Fe3PtNi2 (space group Cmmm, orthorhombic) by EAM (force field) → minimum optical phonon frequency ω_min at the Γ point (imaginary modes negative) 124.5 1/cm
ZnSiN2 (space group P3m1, trigonal), (11-20) surface plane, 4.6-Å-thick slab by DFT (r2SCAN) → theoretical band gap 1.4 eV
HfWO4 (space group P4/mmm, tetragonal), neutral point defect V_W, 24-site supercell by DFT (PBEsol) (remark: doubtful) → DOS near EF (about ±0.4 eV) 0.306 states/eV per atom
ordered Hf0.125Zr0.125Ti0.75Si (space group Cmmm, orthorhombic) by DFT (PBE) (remark: doubtful: it includes the strain energy of another functional's geometry) → heat of formation -0.5 eV per atom
PdNiSi2 (space group P21/m, monoclinic) by MACE-MPA-0 (machine-learned potential) → minimum optical phonon frequency ω_min at the Γ point (imaginary modes negative) 105.9 1/cm
Ba3MgZn2B3O9F3 (space group R3, rhombohedral) by SevenNet-l3i5 (machine-learned potential) → volume 14 Å3/atom
MnTiSb2 (space group P-3m1, trigonal) by DFT (PBE) → magnetic moment 0.9 μB per atom
TeS2 (space group C2, monoclinic) by PBE+D3 → theoretical band gap 0.9 eV
beta-Sn3N4 (space group P63/m, hexagonal) by DFT (PBEsol) → bulk elastic modulus 115 GPa; vs observed: Sn3N4 (γ, spinel, Fd-3m): bulk modulus = 149 GPa (equation of state)
Co4GeSi3 (space group R3) by TPSS → theoretical HOMO-LUMO gap 0.000 eV
ordered Cd0.5Mg0.5Cl2 (space group C2/m, monoclinic), 2D sheet, 2-layer by PBE0 → theoretical minimum direct band gap 6.265 eV
MoTe2, 2D sheet by HSEsol (remark: doubtful: this k-mesh is coarse for a metal) → work function φ 4.4 eV
YNbO4 (space group P2/c), (001) surface, 5.3 Å film by DFT (LDA) → electron affinity (EA) 3.5 eV
alpha-quartz SiO2 (space group P3221, trigonal), point defect Sb_Si, 1/9 substitution by DFT (r2SCAN) → total spin magnetic moment of the cell 1 Bohr magnetons, maximum local spin moment 0.235 Bohr magnetons
GaAl2P3 (space group I-4m2, tetragonal), (100) surface plane, 5.8-Å-thick slab by DFT (LDA) → IP 5.6 eV
ordered Sn0.5Ge0.5O (space group P4/nmm, tetragonal), neutral point defect Sn_Ge, 32-site supercell by HSEsol → theoretical largest energy gap near the Fermi level 0.959 eV, theoretical HOMO-LUMO gap 0.959 eV